Relaxed structures from a DFT study of Si on C's site at the C core of the Lomer edge dislocation in SiC (F-43m)

They can include metastable forms and reference structures, such as a clean host or a free molecule. Learned potentials proposed many of the starting structures, and made any amorphous part.

The defect in the dipole's cell (C279Si281, charge +2), relaxed in r2SCAN:
560
Lattice="15.3561 -15.482 -1.5404 15.3562 15.482 1.5401 0 0 12.3218" pbc="T T T"
Si 15.32 -13.819 0.002
C 13.919 -12.651 0.001
C 16.969 -12.728 0.001
Si 18.822 -9.453 0
Si 15.747 -9.401 0
Si 12.739 -9.321 0.001
Si 9.73 -9.206 0.001
C 20.421 -8.369 0
C 14.275 -8.267 -0.001
C 17.309 -8.31 0
C 8.188 -8.193 0
C 11.271 -8.207 0
Si 6.649 -5.161 0.001
Si 9.725 -5.162 0
Si 12.729 -5.074 -0.001
Si 15.713 -4.991 -0.001
Si 18.768 -4.952 -0.001
Si 21.767 -5.021 0
Si 25.322 -5.022 0.001
C 8.188 -4.176 0.001
C 5.18 -4.058 0.002
C 11.195 -4.057 0
C 14.152 -3.902 -0.001
C 17.182 -3.856 -0.001
C 20.256 -3.793 -0.001
C 26.831 -3.794 0.001
Si 23.544 -3.675 0
Si 7.035 -1.042 0.001
Si 9.338 -1.041 0
Si 4.184 -0.675 0.002
Si 12.189 -0.674 -0.001
Si 1.134 -0.58 0.002
Si 15.239 -0.579 -0.001
Si 18.344 -0.512 -0.001
Si 28.743 -0.512 0.002
Si 21.53 -0.342 -0.001
Si 25.559 -0.342 0.001
C 15.073 -14.903 1.543
Si 14.078 -11.564 1.543
Si 17.125 -11.635 1.542
C 18.756 -10.569 1.542
C 15.664 -10.492 1.541
C 12.677 -10.375 1.541
Si 8.187 -7.181 1.54
Si 11.273 -7.187 1.541
Si 14.285 -7.199 1.54
Si 17.317 -7.199 1.541
C 6.641 -6.175 1.541
C 9.735 -6.175 1.54
C 12.777 -6.118 1.539
C 15.781 -6.083 1.539
C 18.853 -6.082 1.541
Si 8.187 -3.175 1.541
Si 5.251 -3.017 1.542
Si 11.123 -3.017 1.54
Si 14.033 -2.82 1.54
Si 17.084 -2.756 1.54
Si 20.239 -2.664 1.545
Si 26.85 -2.664 1.548
C 6.771 -2.048 1.541
C 9.604 -2.048 1.54
C 3.934 -1.755 1.542
C 12.441 -1.753 1.54
C 15.456 -1.664 1.54
C 18.547 -1.604 1.54
C 28.54 -1.605 1.543
Si 6.241 1.438 1.541
Si 10.132 1.439 1.541
Si 3.054 1.599 1.542
Si 13.319 1.6 1.54
Si 16.41 1.664 1.539
Si 19.43 1.764 1.541
Si 27.658 1.764 1.545
Si 22.256 2.087 1.542
Si 24.833 2.087 1.545
C 8.188 2.407 1.541
C 4.781 2.652 1.541
C 11.594 2.652 1.54
C 14.763 2.754 1.54
C 17.814 2.831 1.54
C 20.704 3.048 1.541
C 26.386 3.048 1.542
C 23.545 3.327 1.542
Si 6.619 5.937 1.541
Si 9.757 5.937 1.541
Si 12.91 6.03 1.541
Si 15.984 6.082 1.541
Si 18.993 6.161 1.54
Si 22.002 6.276 1.54
C 8.188 7.099 1.541
C 11.311 7.113 1.541
C 14.423 7.171 1.541
C 17.457 7.214 1.541
C 20.461 7.275 1.541
Si 19.001 10.409 1.541
Si 12.964 10.529 1.542
Si 16.018 10.491 1.542
C 14.549 11.625 1.542
C 17.579 11.579 1.542
Si 20.411 -7.24 1.559
C 21.946 -6.092 1.572
C 21.721 -1.419 1.575
C 25.367 -1.419 1.577
Si 23.545 -2.339 1.74
Si 15.32 -13.818 3.084
C 16.969 -12.728 3.082
C 13.921 -12.648 3.084
Si 18.821 -9.455 3.087
Si 15.749 -9.399 3.082
Si 12.74 -9.32 3.082
Si 9.73 -9.205 3.081
C 20.418 -8.377 3.093
C 14.276 -8.266 3.08
C 17.31 -8.309 3.082
C 8.188 -8.192 3.081
C 11.272 -8.206 3.081
Si 6.648 -5.161 3.081
Si 9.726 -5.161 3.081
Si 12.735 -5.073 3.08
Si 15.73 -4.99 3.08
Si 18.817 -4.952 3.079
Si 21.96 -4.88 3.084
Si 25.128 -4.88 3.085
C 8.188 -4.177 3.081
C 5.177 -4.058 3.082
C 11.198 -4.058 3.08
C 14.163 -3.903 3.079
C 17.211 -3.858 3.079
C 20.334 -3.789 3.08
C 26.753 -3.79 3.082
C 23.544 -3.681 3.141
Si 7.036 -1.042 3.082
Si 9.338 -1.041 3.081
Si 4.183 -0.675 3.083
Si 12.189 -0.674 3.08
Si 1.134 -0.58 3.083
Si 15.239 -0.579 3.08
Si 18.343 -0.51 3.082
Si 28.745 -0.51 3.085
Si 21.509 -0.329 3.102
Si 25.58 -0.329 3.104
C 5.903 0.379 3.082
C 10.471 0.379 3.081
C 2.803 0.517 3.082
C 13.571 0.518 3.08
C 16.658 0.58 3.081
C 19.743 0.691 3.09
C 27.345 0.69 3.093
C 22.726 1.078 3.086
C 24.363 1.078 3.088
Si 8.188 3.576 3.082
Si 4.908 3.758 3.082
Si 11.467 3.758 3.081
Si 14.606 3.847 3.081
Si 17.653 3.919 3.081
Si 20.608 4.1 3.081
Si 26.481 4.1 3.083
Si 23.544 4.29 3.082
C 6.596 4.777 3.082
C 9.78 4.777 3.082
C 12.976 4.913 3.083
C 16.068 4.99 3.082
C 19.055 5.107 3.081
C 22.013 5.272 3.081
C 25.076 5.272 3.081
Si 11.321 8.242 3.101
Si 8.188 8.255 3.083
Si 14.415 8.283 3.083
Si 17.446 8.283 3.082
Si 20.458 8.296 3.081
C 9.785 9.389 3.113
C 12.879 9.399 3.083
C 15.95 9.398 3.082
C 18.954 9.364 3.082
Si 14.647 12.726 3.083
Si 17.697 12.662 3.082
C 16.275 13.817 3.083
C 15.07 -14.904 4.622
Si 14.08 -11.561 4.623
Si 17.125 -11.636 4.623
C 18.756 -10.571 4.625
C 15.666 -10.49 4.622
C 12.679 -10.373 4.621
Si 8.187 -7.181 4.621
Si 11.275 -7.186 4.621
Si 14.29 -7.198 4.621
Si 17.326 -7.195 4.62
Si 20.434 -7.211 4.622
Si 23.544 -7.211 4.621
C 6.64 -6.175 4.622
C 9.736 -6.175 4.621
C 12.78 -6.118 4.62
C 15.788 -6.082 4.62
C 18.866 -6.077 4.62
C 21.987 -6.039 4.622
Si 8.187 -3.175 4.621
Si 5.249 -3.018 4.622
Si 11.124 -3.018 4.62
Si 14.037 -2.82 4.62
Si 17.093 -2.758 4.619
Si 20.253 -2.665 4.621
Si 26.836 -2.665 4.624
C 6.77 -2.05 4.622
C 9.605 -2.049 4.621
C 3.931 -1.756 4.622
C 12.443 -1.754 4.62
C 15.461 -1.666 4.62
C 18.554 -1.607 4.62
C 28.533 -1.608 4.623
C 21.76 -1.467 4.625
C 25.328 -1.468 4.627
Si 6.241 1.437 4.622
Si 10.132 1.438 4.621
Si 3.054 1.599 4.623
Si 13.319 1.6 4.621
Si 16.41 1.664 4.621
Si 19.427 1.768 4.625
Si 27.661 1.768 4.628
Si 22.256 2.091 4.624
Si 24.834 2.091 4.626
C 8.188 2.406 4.622
C 4.781 2.652 4.622
C 11.594 2.651 4.622
C 14.763 2.754 4.622
C 17.812 2.834 4.623
C 20.702 3.051 4.622
C 26.387 3.051 4.623
C 23.545 3.331 4.624
Si 6.62 5.936 4.625
Si 9.755 5.937 4.625
Si 12.91 6.027 4.627
Si 15.983 6.083 4.622
Si 18.992 6.163 4.62
Si 22.001 6.278 4.621
C 8.188 7.1 4.625
C 11.314 7.105 4.634
C 14.421 7.172 4.623
C 17.455 7.215 4.622
C 20.46 7.276 4.621
Si 18.996 10.409 4.622
Si 12.915 10.53 4.622
Si 16.001 10.492 4.622
C 14.52 11.623 4.622
C 17.568 11.578 4.622
Si 23.545 -2.54 4.651
Si 15.32 -13.819 6.162
C 16.968 -12.73 6.161
C 13.921 -12.648 6.16
Si 15.751 -9.398 6.161
Si 18.828 -9.448 6.161
Si 12.741 -9.319 6.162
Si 9.731 -9.204 6.162
C 20.431 -8.359 6.161
C 14.278 -8.265 6.161
C 17.314 -8.306 6.161
C 8.188 -8.192 6.162
C 11.273 -8.206 6.162
Si 6.647 -5.161 6.162
Si 9.727 -5.161 6.161
Si 12.736 -5.073 6.16
Si 15.732 -4.99 6.16
Si 18.821 -4.951 6.16
Si 21.967 -4.883 6.161
Si 25.122 -4.883 6.162
C 8.188 -4.177 6.161
C 5.176 -4.059 6.162
C 11.199 -4.058 6.16
C 14.164 -3.903 6.16
C 17.214 -3.858 6.16
C 20.338 -3.79 6.16
C 26.75 -3.79 6.162
C 23.544 -3.694 6.161
Si 7.036 -1.042 6.162
Si 9.338 -1.042 6.161
Si 4.182 -0.676 6.162
Si 12.19 -0.675 6.16
Si 1.131 -0.581 6.163
Si 15.243 -0.58 6.16
Si 18.349 -0.513 6.159
Si 28.738 -0.513 6.163
Si 21.541 -0.357 6.16
Si 25.548 -0.357 6.162
C 5.902 0.378 6.162
C 10.472 0.378 6.161
C 2.802 0.516 6.162
C 13.573 0.517 6.16
C 16.661 0.579 6.16
C 19.754 0.682 6.16
C 27.334 0.681 6.162
C 22.727 1.074 6.161
C 24.362 1.074 6.162
Si 8.188 3.575 6.163
Si 4.908 3.757 6.163
Si 11.466 3.758 6.162
Si 14.606 3.847 6.162
Si 17.651 3.922 6.16
Si 20.608 4.103 6.16
Si 26.481 4.103 6.163
Si 23.544 4.295 6.162
C 6.597 4.776 6.163
C 9.779 4.776 6.163
C 12.975 4.911 6.165
C 16.066 4.991 6.162
C 19.054 5.109 6.162
C 22.013 5.275 6.161
C 25.076 5.275 6.162
Si 11.298 8.271 6.163
Si 14.406 8.287 6.162
Si 17.442 8.285 6.162
Si 20.456 8.297 6.161
C 9.745 9.443 6.163
C 12.865 9.405 6.162
C 15.944 9.399 6.162
C 18.951 9.364 6.162
Si 14.638 12.723 6.163
Si 17.693 12.661 6.163
C 16.27 13.815 6.163
C 15.073 -14.903 7.702
Si 14.078 -11.563 7.702
Si 17.124 -11.636 7.7
C 18.756 -10.571 7.698
C 15.665 -10.492 7.701
C 12.678 -10.375 7.701
Si 8.187 -7.181 7.702
Si 11.275 -7.186 7.702
Si 14.29 -7.198 7.701
Si 17.326 -7.195 7.701
Si 20.434 -7.211 7.7
Si 23.544 -7.211 7.701
C 6.64 -6.175 7.702
C 9.736 -6.175 7.702
C 12.78 -6.118 7.701
C 15.788 -6.082 7.7
C 18.866 -6.077 7.701
C 21.987 -6.039 7.7
Si 8.187 -3.175 7.701
Si 5.249 -3.018 7.702
Si 11.124 -3.018 7.701
Si 14.037 -2.82 7.7
Si 17.093 -2.758 7.7
Si 20.253 -2.665 7.698
Si 26.836 -2.665 7.701
Si 23.545 -2.54 7.672
C 6.77 -2.05 7.702
C 9.605 -2.049 7.701
C 3.931 -1.756 7.703
C 12.443 -1.754 7.7
C 15.461 -1.666 7.7
C 18.555 -1.607 7.7
C 28.533 -1.608 7.703
C 21.76 -1.467 7.695
C 25.328 -1.468 7.697
Si 6.241 1.436 7.702
Si 10.132 1.437 7.701
Si 3.054 1.598 7.702
Si 13.32 1.599 7.7
Si 16.411 1.664 7.699
Si 19.428 1.768 7.695
Si 27.661 1.768 7.698
Si 22.256 2.091 7.697
Si 24.834 2.091 7.699
C 8.188 2.404 7.701
C 11.594 2.65 7.701
C 4.781 2.65 7.702
C 14.764 2.752 7.701
C 17.812 2.834 7.699
C 20.702 3.051 7.699
C 26.387 3.051 7.7
C 23.545 3.331 7.699
Si 6.623 5.941 7.701
Si 9.753 5.942 7.702
Si 12.904 6.035 7.702
Si 15.981 6.084 7.702
Si 18.991 6.163 7.701
Si 22.001 6.278 7.702
C 8.188 7.106 7.702
C 11.301 7.123 7.702
C 14.417 7.175 7.702
C 17.454 7.216 7.703
C 20.459 7.277 7.702
Si 18.994 10.409 7.702
Si 12.911 10.531 7.703
Si 15.999 10.492 7.703
C 14.517 11.623 7.703
C 17.567 11.577 7.703
Si 15.32 -13.819 9.243
C 13.919 -12.651 9.242
C 16.969 -12.728 9.241
Si 18.821 -9.455 9.235
Si 15.748 -9.4 9.241
Si 12.74 -9.321 9.242
Si 9.73 -9.206 9.242
C 20.418 -8.377 9.229
C 14.276 -8.267 9.24
C 17.31 -8.31 9.239
C 8.188 -8.193 9.242
C 11.272 -8.207 9.241
Si 6.648 -5.161 9.242
Si 9.726 -5.161 9.242
Si 12.735 -5.073 9.241
Si 15.73 -4.99 9.241
Si 18.817 -4.952 9.241
Si 21.96 -4.88 9.238
Si 25.128 -4.88 9.239
C 8.188 -4.176 9.242
C 5.177 -4.058 9.243
C 11.199 -4.057 9.241
C 14.163 -3.903 9.241
C 17.211 -3.858 9.241
C 20.335 -3.789 9.24
C 26.753 -3.79 9.243
C 23.544 -3.681 9.181
Si 7.036 -1.042 9.242
Si 9.338 -1.042 9.241
Si 4.183 -0.676 9.242
Si 12.189 -0.674 9.24
Si 1.134 -0.58 9.243
Si 15.239 -0.579 9.239
Si 18.343 -0.51 9.237
Si 28.745 -0.511 9.241
Si 21.509 -0.329 9.218
Si 25.58 -0.329 9.22
C 5.903 0.378 9.242
C 10.472 0.379 9.241
C 2.803 0.517 9.243
C 13.571 0.517 9.241
C 16.658 0.58 9.24
C 19.743 0.691 9.23
C 27.345 0.69 9.232
C 22.726 1.078 9.235
C 24.363 1.078 9.237
Si 8.188 3.575 9.24
Si 4.908 3.757 9.241
Si 11.467 3.758 9.24
Si 14.607 3.846 9.239
Si 17.653 3.919 9.239
Si 20.608 4.1 9.24
Si 26.481 4.1 9.242
Si 23.544 4.291 9.241
C 6.597 4.776 9.24
C 9.779 4.776 9.24
C 12.976 4.911 9.238
C 16.067 4.99 9.241
C 19.055 5.107 9.241
C 22.013 5.272 9.241
C 25.076 5.272 9.242
Si 11.299 8.271 9.241
Si 14.406 8.287 9.243
Si 17.442 8.285 9.242
Si 20.456 8.297 9.242
C 9.745 9.443 9.241
C 12.866 9.405 9.243
C 15.944 9.399 9.243
C 18.951 9.364 9.243
Si 14.638 12.723 9.243
Si 17.693 12.661 9.243
C 16.27 13.815 9.243
Si 23.544 -2.339 10.582
C 21.721 -1.418 10.745
C 25.367 -1.419 10.747
C 15.072 -14.903 10.783
Si 14.078 -11.564 10.783
Si 17.124 -11.636 10.782
C 18.756 -10.569 10.78
C 15.664 -10.492 10.781
C 12.677 -10.376 10.782
Si 8.187 -7.182 10.782
Si 11.273 -7.187 10.782
Si 14.285 -7.2 10.781
Si 17.317 -7.2 10.78
Si 20.411 -7.24 10.762
C 6.641 -6.175 10.782
C 9.735 -6.175 10.782
C 12.777 -6.118 10.781
C 15.781 -6.083 10.78
C 18.853 -6.082 10.779
C 21.946 -6.093 10.75
Si 8.187 -3.175 10.782
Si 5.251 -3.017 10.783
Si 11.123 -3.017 10.781
Si 14.033 -2.82 10.78
Si 17.084 -2.756 10.78
Si 20.239 -2.664 10.775
Si 26.85 -2.664 10.777
C 6.771 -2.049 10.782
C 9.604 -2.048 10.781
C 3.934 -1.755 10.783
C 12.441 -1.753 10.781
C 15.456 -1.664 10.78
C 18.547 -1.604 10.779
C 28.54 -1.605 10.782
Si 6.241 1.437 10.782
Si 10.131 1.438 10.781
Si 3.054 1.599 10.783
Si 13.319 1.6 10.78
Si 16.41 1.663 10.78
Si 19.43 1.764 10.778
Si 27.658 1.764 10.781
Si 22.256 2.087 10.778
Si 24.833 2.087 10.781
C 8.188 2.406 10.782
C 4.781 2.652 10.782
C 11.594 2.651 10.781
C 14.763 2.753 10.781
C 17.814 2.831 10.781
C 20.704 3.048 10.78
C 26.386 3.048 10.781
C 23.545 3.327 10.781
Si 6.62 5.936 10.778
Si 9.756 5.936 10.779
Si 12.91 6.027 10.776
Si 15.984 6.082 10.781
Si 18.992 6.162 10.781
Si 22.001 6.276 10.782
C 8.188 7.1 10.778
C 11.314 7.105 10.77
C 14.422 7.171 10.781
C 17.456 7.215 10.782
C 20.461 7.275 10.782
Si 18.996 10.409 10.783
Si 12.916 10.53 10.784
Si 16.002 10.492 10.783
C 14.52 11.623 10.784
C 17.568 11.578 10.784
C 5.903 0.379 12.323
C 10.471 0.38 12.322
C 2.804 0.517 12.323
C 13.571 0.518 12.321
C 16.659 0.58 12.321
C 19.751 0.683 12.321
C 27.337 0.682 12.323
C 22.728 1.077 12.321
C 24.36 1.076 12.323
Si 8.188 3.576 12.322
Si 4.908 3.758 12.322
Si 11.467 3.758 12.321
Si 14.607 3.847 12.321
Si 17.654 3.918 12.321
Si 20.609 4.098 12.321
Si 26.48 4.098 12.323
Si 23.544 4.289 12.322
C 6.596 4.777 12.321
C 9.78 4.777 12.321
C 12.976 4.913 12.321
C 16.068 4.989 12.322
C 19.056 5.106 12.322
C 22.013 5.271 12.322
C 25.076 5.271 12.322
Si 11.321 8.242 12.304
Si 8.188 8.255 12.32
Si 14.415 8.283 12.321
Si 17.446 8.283 12.322
Si 20.458 8.296 12.322
C 9.785 9.389 12.291
C 12.879 9.399 12.322
C 15.951 9.398 12.323
C 18.954 9.364 12.323
Si 14.647 12.725 12.323
Si 17.697 12.662 12.323
C 16.275 13.817 12.323
